Calculated properties

reaction of the F⁻ anion with Ge(OGeH3)2(OH)–OGeH3 (model compound for GeO2) that cleaves the Ge–O linkage in water, 3 further explicit waters, etchant at 1 mol/L, associative path | r2SCAN-D4/SMD//B3LYP-D4 (remark: this method missed its lab check) | G(reactant complex) − G(separated reactants) at 25 °C 15.9 kJ mol⁻¹ | ΔG_TS1 relative to the sum of the isolated reactants (Ge–F bond making, T = 25 °C) 27.8 kJ mol⁻¹ | free-energy difference at 25 °C (first intermediate, an adduct, minus separated reactants) 8.6 kJ mol⁻¹ | Gibbs energy ΔG at 25 °C of transition state 2 (2 hydrogen transfers) referenced to infinitely separated reactants 55.3 kJ mol⁻¹ | ΔG(IM2) relative to isolated reactants (adduct, T = 25 °C) 62.7 kJ mol⁻¹ | Gibbs energy of the third reaction intermediate (adduct) minus the summed Gibbs energies of the individual reactants at 25 °C 62.9 kJ mol⁻¹
aqueous Ta-O scission with H3PO4 as the etching species (TaO(OH)2-OTaO(OH)2 cluster for Ta2O5), 1 further explicit water, etchant at 1 mol/L, a path on which the metal first binds the new group | LC-ωPBE-D3(BJ)/SMD//B3LYP-D4 (remark: this method missed its lab check; includes the metal's uptake of water; the metal may hold too few waters; forms with a further bridge, which can be much lower, were left out) | G(reactant complex) − G(separated reactants) at 25 °C -34.8 kJ mol⁻¹ | ΔG for forming the first intermediate, with the bond unbroken and a new non-water ligand on the metal, from the separate reactants at 25 °C -84.1 kJ mol⁻¹ | Gibbs free energy of TS2 (Ta–O bond formation with H transfer) relative to the separated reactants at 25 °C -75.8 kJ mol⁻¹ | second-intermediate free energy referenced to the free reactants (bond not yet broken, entering group other than water bonded to the metal, 25 °C) -101.3 kJ mol⁻¹ | ΔG(separated reactants → Ta-O cleavage TS3) at 25 °C -35.9 kJ mol⁻¹ | relative free energy of the product complex (PC) at 25 °C, with the sum of the isolated reactants set to zero -49.1 kJ mol⁻¹
acid hydrolysis of the Si–N bond in the silicon nitride cluster model Si(OH)3-NHSi(NH2)3 by H3O⁺ in aqueous solution, 3 further explicit waters, etchant at 1 mol/L, associative path | ωB97M-V/SMD//B3LYP-D4 (remark: this method missed its lab check) | G(reactant complex) − G(separated reactants) at 25 °C -22.8 kJ mol⁻¹ | ΔG_TS1 relative to the sum of the isolated reactants (Si–O bond making, T = 25 °C) 29.8 kJ mol⁻¹ | free-energy difference at 25 °C (first intermediate, an adduct, minus separated reactants) 13.7 kJ mol⁻¹ | G(TS2) − G(separated reactants) for H transfer at 25 °C 23.8 kJ mol⁻¹ | ΔG(IM2) relative to isolated reactants (adduct, T = 25 °C) -9.2 kJ mol⁻¹ | ΔG(separated reactants → Si-N cleavage TS3) at 25 °C -4.2 kJ mol⁻¹
Ga–Sb bond cleavage in GaCl2(H2O)-SbH2 (a cluster model of GaSb) by OH⁻ in aqueous solution, 3 further explicit waters, etchant at 1 mol/L, hydrolysis | r2SCAN-D4/SMD//B3LYP-D4 (remark: this method missed its lab check; includes the metal's uptake of water; the metal may hold too few waters) | G(reactant complex) − G(separated reactants) at 25 °C -62.2 kJ mol⁻¹ | ΔG‡ of the first step (concerted Ga–O formation and Ga–Sb cleavage) measured from the separated reactants at 25 °C 31.9 kJ mol⁻¹ | free energy of the intermediate referenced to the isolated reactants, bond broken with no new group other than water on the metal, T = 25 °C 11.6 kJ mol⁻¹ | G(TS2) − G(separated reactants) for H transfer at 25 °C 10.8 kJ mol⁻¹ | relative free energy of the product complex (PC) at 25 °C, with the sum of the isolated reactants set to zero -49.1 kJ mol⁻¹
aqueous oxidation of the Ge-Ge bond of GeH3-GeH3 (a cluster model of germanium) by peracetic acid with HF, 3 further explicit waters, etchant at 1 mol/L, its parts already together, one-step oxidation | ωB97M-V/SMD//B3LYP-D4 (remark: this method missed its lab check) | G(reactant complex) − G(separated reactants) at 25 °C 27.0 kJ mol⁻¹ | relative free energy of the product complex (PC) at 25 °C, with the sum of the isolated reactants set to zero -341.3 kJ mol⁻¹
the aqueous cleavage of the Hf-O bond of Hf(OH)3-OHf(OH)3 (a cluster model of HfO2) by HF, 6 further explicit waters, etchant at 1 mol/L, a path on which the metal first binds the new group | ωB97M-V/SMD//B3LYP-D4 (remark: this method missed its lab check; includes the metal's uptake of water; the metal may hold too few waters; forms with a further bridge, which can be much lower, were left out) | G(reactant complex) − G(separated reactants) at 25 °C -133.8 kJ mol⁻¹ | ΔG_TS1 relative to the sum of the isolated reactants (Hf–F bond making, T = 25 °C) -107.9 kJ mol⁻¹ | Gibbs free energy of the intermediate (bond intact, new non-water ligand on the metal) relative to the separated reactants at 25 °C -172.0 kJ mol⁻¹ | free energy of the second transition state (Hf–O bond breaking) relative to the isolated reactants at 25 °C -119.0 kJ mol⁻¹ | relative free energy of the product complex (PC) at 25 °C, with the sum of the isolated reactants set to zero -154.6 kJ mol⁻¹
rupture of the B–O bond of B(OH)2-OSi(OH)3 (a molecular model of borosilicate glass) by the HF2⁻ anion in water, 4 further explicit waters, etchant at 1 mol/L, associative path | r2SCAN-D4/SMD//B3LYP-D4 (remark: this method missed its lab check) | G(reactant complex) − G(separated reactants) at 25 °C -4.3 kJ mol⁻¹ | ΔG_TS1 referenced to the separate reactants (B–F bond making and H transfer, T = 25 °C) 23.4 kJ mol⁻¹ | ΔG of the adduct intermediate with respect to the separate reactants at 25 °C -6.1 kJ mol⁻¹ | Gibbs free energy ΔG at 25 °C of the second transition state, in which the B–O bond breaks and H is transferred, referenced to infinitely separated reactants 23.8 kJ mol⁻¹ | relative free energy of the product complex (PC) at 25 °C, with the sum of the isolated reactants set to zero 4.6 kJ mol⁻¹
the aqueous cleavage of the Si-Si bond of SiH2(SiH3)-SiH3 (a cluster model of silicon) by F⁻, 2 further explicit waters, etchant at 1 mol/L, associative path | PBE0-D3(BJ)/SMD//B3LYP-D4 (remark: this method missed its lab check) | G(reactant complex) − G(separated reactants) at 25 °C 33.5 kJ mol⁻¹ | ΔG_TS1 relative to the sum of the isolated reactants (Si–F bond making, T = 25 °C) 52.9 kJ mol⁻¹ | free-energy difference at 25 °C (first intermediate, an adduct, minus separated reactants) 46.0 kJ mol⁻¹ | Gibbs free energy of the second intermediate (bond cleaved, new group on the central atom) relative to the separated reactants at 25 °C 91.8 kJ mol⁻¹ | Gibbs energy at 25 °C of the third activated complex (formation of the Si–O bond and transfer of hydrogen) taking the separated reactants as zero 89.5 kJ mol⁻¹ | relative free energy of the product complex (PC) at 25 °C, with the sum of the isolated reactants set to zero -15.0 kJ mol⁻¹
the aqueous cleavage of the Ga-N bond of Ga(OH)F(H2O)-NHGa(OH)2(H2O) (a cluster model of GaN) by HF2⁻, 3 further explicit waters, etchant at 1 mol/L, a path on which the metal first binds the new group | LC-ωPBE-D3(BJ)/SMD//B3LYP-D4 (remark: this method missed its lab check; includes the metal's uptake of water; the metal may hold too few waters; forms with a further bridge, which can be much lower, were left out) | G(reactant complex) − G(separated reactants) at 25 °C 9.0 kJ mol⁻¹ | ΔG_TS1 relative to the sum of the isolated reactants (Ga–F bond making, T = 25 °C) 19.8 kJ mol⁻¹ | ΔG for forming the first intermediate, with the bond unbroken and a new non-water ligand on the metal, from the separate reactants at 25 °C -14.9 kJ mol⁻¹ | free energy of the second transition state (formation of the Ga–F bond) relative to the isolated reactants at 25 °C 9.0 kJ mol⁻¹ | second-intermediate free energy referenced to the free reactants (bond not yet broken, entering group other than water bonded to the metal, 25 °C) -19.3 kJ mol⁻¹ | relative Gibbs energy of TS3 (Ga-N scission and H transfer, 25 °C, separated reactants = 0) 47.4 kJ mol⁻¹
Si–Ge bond cleavage in Si(GeH3)(SiH3)(OH)-GeH3 (a cluster model of SiGe) by OH⁻ in aqueous solution, 3 further explicit waters, etchant at 1 mol/L, associative path | PBE0-D3(BJ)/SMD//B3LYP-D4 (remark: this method missed its lab check) | G(reactant complex) − G(separated reactants) at 25 °C -17.4 kJ mol⁻¹ | ΔG_TS1 relative to the sum of the isolated reactants (Si–O bond making, T = 25 °C) 48.1 kJ mol⁻¹ | free-energy difference at 25 °C (first intermediate, an adduct, minus separated reactants) 10.9 kJ mol⁻¹ | Gibbs free energy of the second intermediate (bond cleaved, new group on the central atom) relative to the separated reactants at 25 °C -10.0 kJ mol⁻¹ | Gibbs energy ΔG of transition state 3 (hydrogen transfer step) with respect to infinitely separated reactants at 25 °C -0.1 kJ mol⁻¹ | relative free energy of the product complex (PC) at 25 °C, with the sum of the isolated reactants set to zero -63.0 kJ mol⁻¹
Ga–N bond cleavage in GaCl2(H2O)-NHGa(OH)2(H2O) (a cluster model of GaN) by HF2⁻ in aqueous solution, 3 further explicit waters, etchant at 1 mol/L, a path on which the metal first binds the new group | LC-ωPBE-D3(BJ)/SMD//B3LYP-D4 (remark: this method missed its lab check; includes the metal's uptake of water; the metal may hold too few waters; forms with a further bridge, which can be much lower, were left out) | G(reactant complex) − G(separated reactants) at 25 °C 0.6 kJ mol⁻¹ | ΔG_TS1 relative to the sum of the isolated reactants (Ga–F bond making, T = 25 °C) 26.4 kJ mol⁻¹ | ΔG for forming the first intermediate, with the bond unbroken and a new non-water ligand on the metal, from the separate reactants at 25 °C 1.5 kJ mol⁻¹ | Gibbs energy at 25 °C of the 2nd TS (Ga–F bond formation, 2 hydrogen transfers) minus that of the separated reactants 15.3 kJ mol⁻¹ | second-intermediate free energy referenced to the free reactants (bond not yet broken, entering group other than water bonded to the metal, 25 °C) -6.0 kJ mol⁻¹ | ΔG(separated reactants → Ga-N cleavage TS3) at 25 °C 47.7 kJ mol⁻¹
the aqueous oxidation of the Si-Si bond of SiH(SiH3)2-SiH3 (a cluster model of silicon) by HO2⁻, 2 further explicit waters, etchant at 1 mol/L, multistep oxidation | PBE0-D3(BJ)/SMD//B3LYP-D4 (remark: this method missed its lab check) | G(reactant complex) − G(separated reactants) at 25 °C 33.9 kJ mol⁻¹ | ΔG_TS1 relative to the sum of the isolated reactants (Si–O bond making, T = 25 °C) 38.9 kJ mol⁻¹ | Gibbs energy of the uncleaved intermediate referenced to infinitely separated reactants at 25 °C 25.7 kJ mol⁻¹ | second transition-state free energy at 25 °C for silicon–oxygen bond formation with hydrogen transfer and cleavage of the Si–Si and O–O bonds, referenced to infinitely separated reactants 50.3 kJ mol⁻¹ | relative free energy of the product complex (PC) at 25 °C, with the sum of the isolated reactants set to zero -458.2 kJ mol⁻¹
H3PO4-assisted hydrolysis of the Ge–Si bond in the SiGe cluster model GeH(SiH3)(OH)-SiH3 in aqueous solution, 3 further explicit waters, etchant at 1 mol/L, direct path with no adduct | ωB97M-V/SMD//B3LYP-D4 (remark: this method missed its lab check) | G(reactant complex) − G(separated reactants) at 25 °C 23.6 kJ mol⁻¹ | free energy of activation for the first step (Ge–O bond formation with Ge–Si bond scission and H transfer) measured from the separated reactants at 25 °C 168.8 kJ mol⁻¹ | first-intermediate Gibbs energy relative to separated reactants, with the bond cleaved and a new group on the center at 25 °C 167.5 kJ mol⁻¹ | Gibbs free energy of the second intermediate (bond cleaved, new group on the central atom) relative to the separated reactants at 25 °C 168.1 kJ mol⁻¹ | relative free energy of the product complex (PC) at 25 °C, with the sum of the isolated reactants set to zero -9.5 kJ mol⁻¹